Calculated properties

Task: estimate the PBEsol result for Sn$_2$NiCo$_2$S$_2$ (No. 12).
Answer: crystal density 7.469 g/cc, ⟨d$_{NN}$⟩ 2.291 angstrom, a-axis lattice constant 9.166 angstrom, length of lattice vector b 5.322 angstrom, lattice constant c 5.336 angstrom and β angle of the conventional unit cell 125.2 degrees

Q: What does PBE give for Si$_3$Ge (No. 9)?
A: The crystal density is 3.396 g/cc, the ⟨d$_{NN}$⟩ is 2.367 angstrom, the a-axis lattice constant is 9.519 angstrom, the length of lattice vector b is 6.747 angstrom, the lattice constant c is 6.742 angstrom and the β angle of the conventional unit cell is 134.9 degrees.